Computed values

Compound & Space group & Functional & Result \\
\hline
Ba2UNiO6 (barium uranium nickel oxide) & Fm-3m & PBEsol & modulus of rigidity (Hill average) 56.16 GPa; Young's modulus (Voigt–Reuss–Hill average) 147.2 GPa; elastic stiffness coefficient c11 202.7 GPa; elastic stiffness coefficient c12 92.49 GPa; elastic stiffness coefficient c44 56.86 GPa; max. atomic spin moment ms 1.460 μ_B \\
In5AsSb4 & I-4 & SevenNet-0+D3(BJ) (machine-learned potential) & modulus of rigidity (Hill average) 11.46 GPa; Young's modulus (Voigt–Reuss–Hill average) 31.57 GPa; elastic stiffness coefficient c11 56.18 GPa; elastic stiffness coefficient c12 35.05 GPa; elastic stiffness coefficient c13 36.96 GPa; elastic stiffness coefficient c33 55.16 GPa \\
CsHgInCl6 (cesium mercury indium chloride) & P312 & PET-OMat-S (machine-learned potential) & modulus of rigidity (Hill average) 4.10 GPa; Young's modulus (Voigt–Reuss–Hill average) 11.18 GPa; elastic stiffness coefficient c11 25.71 GPa; elastic stiffness coefficient c12 16.01 GPa; elastic stiffness coefficient c13 8.87 GPa; elastic stiffness coefficient c33 13.52 GPa \\
AgCu2Al intermetallic & P4/mmm & MACE-MPA-0 (machine-learned potential) & modulus of rigidity (Hill average) 39.57 GPa; Young's modulus (Voigt–Reuss–Hill average) 107.0 GPa; elastic stiffness coefficient c11 156.3 GPa; elastic stiffness coefficient c12 95.62 GPa; elastic stiffness coefficient c13 111.8 GPa; elastic stiffness coefficient c33 132.8 GPa \\